PBE+D3 run on hcp Cu (0001) (space group P63/mmc), 6.2 Å film finished: work function φ = 4.37 eV; vs measured: Cu (phase not stated): work function 4.65 eV (clean surface in vacuum)
HSE03 run on zinc blende GaAs (110) (space group F-43m), 4.0 Å film finished: calculated lowest direct bandgap = 2.263 eV; vs measured: bulk GaAs (zincblende, F-43m): band gap 1.43 eV
PBE run on yttrium iron boride (YFe2B2) (space group I4/mmm), (100) surface plane, 7.2 Å film finished: magnetic moment = 0.55 μ_B/atom
PBEsol run on Cd1 Ge2 O7 Sn1 (space group C2) finished: mean atomic volume = 13.0 A^3/atom
PBE+D3(BJ) run on Mo3 S4 Se4 W1 (space group P3m1), neutral V(Se) defect (site 1 of 4), 36-atom cell, from the pure elements finished: defect formation enthalpy ΔHf = 2.77 eV
r2SCAN run on ordered In0.5Al0.5As (10-10) (space group P-3m1), 6.7 Å film finished: work function φ = 5.22 eV
LDA run on PtPdTe2Se2 (space group Pm), neutral Te-on-Pd antisite, 24-atom cell, from the pure elements (remark: doubtful: it includes the strain energy of another functional's geometry) finished: defect formation enthalpy ΔHf = 0.85 eV
PBE run on Al1 As1 Ga1 N1 (11-20) (space group R3m), 7.2 Å film finished: mean NN distance = 2.022 Å, vertical distance between the film's topmost and bottommost nuclei = 6.663 Å, minimum interatomic distance = 1.827 Å
r2SCAN run on ordered Ge0.5Si0.5O2 (space group Cmmm), Cl(O) defect (next to 2 Ge and 1 Si), 1 in 16 finished: calculated widest band gap in the vicinity of the Fermi level = 2.925 eV, calculated electronic gap between occupied and empty levels = 0.000 eV
PBEsol run on Ca2NCl (space group P-3m1), (11-20) surface, 3.6 Å film finished: E_vac − E_VBM = 2.03 eV
SevenNet-0 (machine-learned potential) run on VW (space group Cmmm) finished: E_f = -0.16 eV per atom
AM05 run on pyrite-type RuO2 (110), 5.1 Å film (remark: doubtful: it includes the strain energy of another functional's geometry) finished: surface energy per unit area = 1.96 J m⁻²
PBE+D3(BJ) run on GaTe (space group P-3m1), Cd substituting for Ga, 1 in 18 (remark: doubtful: it includes the strain energy of another functional's geometry) finished: energy of substitution = -0.03 eV
PBE run on Ti2NP (space group R-3m), (11-20) surface, 4.8 Å film finished: mean NN distance = 2.192 Å, vertical distance between the film's topmost and bottommost nuclei = 3.900 Å, minimum interatomic distance = 2.053 Å
PBEsol run on MnRu3 intermetallic (space group P63/mmc) finished: density of states N(E) averaged over approximately EF ± 0.4 eV = 0.917 states/eV per atom
PBEsol run on aluminum vanadium carbide (AlVC2) (space group P3m1), Mo(V) defect (4-fold site), 1 in 8 finished: density of states N(E) averaged over approximately EF ± 0.4 eV = 0.345 states/eV per atom
PBEsol run on Pb3 S2 Se2 Sn1, nanosheet finished: enthalpy of mixing from the two-dimensional end members Sn2SSe and Pb2SSe of the same structure type = 3.696 meV atom⁻¹
r2SCAN run on protactinium antimonide (PaSb2) (space group P4/nmm), (100) surface plane, 10.7 Å film finished: density of states N(E) averaged over approximately EF ± 0.2 eV = 0.781 states/eV per atom
vdW-DF run on Ga3 In1 S1 Se3 (space group P3m1), Hg(In) defect, 1 in 4 (remark: doubtful: it includes the strain energy of another functional's geometry) finished: energy of substitution = 1.22 eV
LDA run on tungsten tantalum telluride (WTaTe4) (space group P-6m2), Bi(Ta) defect, 1 in 4 finished: density of states N(E) averaged over approximately EF ± 0.4 eV = 0.371 states/eV per atom
r2SCAN run on rosiaite-type SrSb2O6 (11-20), 5.4 Å film finished: calculated lowest direct bandgap = 2.724 eV
r2SCAN run on ordered Na0.75Li0.25S (space group P3m1), N(S) defect (site 4 of 8), 12.5% N finished: total magnetic moment per cell = 1 μ_B, highest spin magnetic moment among all atomic sites = 0.485 μ_B
PBE run on RhGe (space group Pnma), (001) surface, 6.5 Å film finished: surface energy per unit area = 1.43 J m⁻²
HSE06@PBE run on ordered CdS0.5Se0.5 (space group P63mc) finished: calculated E_gap = 1.53 eV